First-principles data

[rev-vdW-DF2 with HSE06 band edges] monoclinic HfO₂, point defect Niᵢ, chemical potentials referenced to the elemental phases (remark: a lower state may be missing; not checked against measurements): formation energy with Fermi level in mid gap = 2.37 eV, most stable charge with Fermi level in mid gap = 1 e
[r2SCAN with HSE06 band edges] corundum (Al₂O₃), point defect Cr_{Al}, chemical potentials referenced to the elemental phases (remark: not checked against measurements): formation energy with Fermi level in mid gap = 2.40 eV, most stable charge with Fermi level in mid gap = 0.00 e
[DFT-HSE06] rhombohedral FOY [R-3m], point defect N_{F}, chemical potentials referenced to the elemental phases (remark: not checked against measurements): formation energy with Fermi level in mid gap = 7.86 eV, most stable charge with Fermi level in mid gap = -2 e, formation energy with Fermi level at valence band top (charge +4) = 0.24 eV, formation energy with Fermi level at valence band top (charge +3) = 1.52 eV, formation energy with Fermi level at valence band top (charge +2) = 3.21 eV, formation energy with Fermi level at valence band top (charge +1) = 5.35 eV
[rev-vdW-DF2 with HSE06 band edges] ferroelectric LiNbO₃ [R3c], point defect Y_{Nb}, chemical potentials referenced to the elemental phases (remark: not checked against measurements): formation energy with Fermi level in mid gap = 0.97 eV, most stable charge with Fermi level in mid gap = -2 e
[r2SCAN with HSE06 band edges] YAG (Y3Al5O12) [Ia-3d], W on Y's site, with the pure elements as reservoirs (remark: not checked against measurements): formation energy with Fermi level in mid gap = 6.85 eV, most stable charge with Fermi level in mid gap = 1 e
[r2SCAN with HSE06 band edges] α-quartz O₂Si [P3₂21], point defect Naᵢ, chemical potentials referenced to the elemental phases (remark: a lower state may be missing; not checked against measurements): formation energy with Fermi level in mid gap = -1.12 eV, most stable charge with Fermi level in mid gap = 1 e
[rev-vdW-DF2 with HSE06 band edges] zinc-blende AsGa, point defect Oᵢ, chemical potentials referenced to the elemental phases (remark: a lower state may be missing; not checked against measurements): formation energy with Fermi level in mid gap = -0.87 eV, most stable charge with Fermi level in mid gap = 0.00 e
[r2SCAN with HSE06 band edges] cubic SZn, point defect Sb_{S}, chemical potentials referenced to the elemental phases (remark: not checked against measurements): formation energy with Fermi level in mid gap = 3.49 eV, most stable charge with Fermi level in mid gap = -1 e
[rev-vdW-DF2 with HSE06 band edges] hawleyite (CdS), point defect Y_{Cd}, chemical potentials referenced to the elemental phases (remark: not checked against measurements): formation energy with Fermi level in mid gap = -3.24 eV, most stable charge with Fermi level in mid gap = 1 e
[r2SCAN with HSE06 band edges] Pb2ZrTiO6 [R3m], interstitial H, with the pure elements as reservoirs (remark: a lower state may be missing; not checked against measurements): formation energy with Fermi level in mid gap = 0.01 eV, most stable charge with Fermi level in mid gap = 1 e
[r2SCAN with HSE06 band edges] rutile O₂Sn [P4₂/mnm], point defect Pb_{Sn}, chemical potentials referenced to the elemental phases (remark: not checked against measurements): formation energy with Fermi level in mid gap = 2.91 eV, most stable charge with Fermi level in mid gap = 0.00 e
[r2SCAN+rVV10 with HSE06 band edges] h-BN, Zn substitutional on B, atoms exchanged with reservoirs of the pure elements (remark: not converged with the cell's size; not checked against measurements): formation energy with Fermi level in mid gap = 6.19 eV, most stable charge with Fermi level in mid gap = -1 e
[r2SCAN with HSE06 band edges] wurtzite GaN [P6₃mc], point defect W_{Ga}, chemical potentials referenced to the elemental phases (remark: not checked against measurements): formation energy with Fermi level in mid gap = 2.14 eV, most stable charge with Fermi level in mid gap = 2 e
[r2SCAN+rVV10 with HSE06 band edges] AlAs₄In₃ [P-43m], point defect Moᵢ, chemically ordered alloy, elemental reservoirs (Δμ_i = 0 for all species) (remark: a lower state may be missing; not checked against measurements): formation energy with Fermi level in mid gap = 3.36 eV, most stable charge with Fermi level in mid gap = 2 e
[r2SCAN with HSE06 band edges] rutile O₂Ti [P4₂/mnm], point defect Fᵢ, chemical potentials referenced to the elemental phases (remark: a lower state may be missing; the guest may have taken a host atom's site; not checked against measurements): formation energy with Fermi level in mid gap = 0.09 eV, most stable charge with Fermi level in mid gap = 1 e
[DFT-HSE06] alpha-N₄Si₃ [P31c], point defect In_{Si}, Wyckoff 6c, CN = 4 (N), d_avg = 1.74 Å, μ_i = μ_i(elemental phase) (remark: not checked against measurements): formation energy with Fermi level in mid gap = 4.07 eV, most stable charge with Fermi level in mid gap = -1 e, formation energy with Fermi level at valence band top (charge +1) = 5.76 eV, formation energy with Fermi level at valence band top (charge -1) = 7.14 eV, formation energy with Fermi level at valence band top (charge -3) = 18.52 eV